Computed values

r²SCAN run on interstitial O near SiO2 on the (0001)/(000-1) faces of 4H-SiC, model 3, 4.6 Å into the 4H-SiC from interface 1, the Si face, (0001), of 4H-SiC against SiO2, bonded to 1 C + 1 Si at charge 0, bonded to 3 Si at charge -2 (remark: one site in one model; a metastable level in HSE06; the same calculation in HSE06 missed its lab check) finished: E_t − E_v (-1/-2), 4H-SiC = 1.72 eV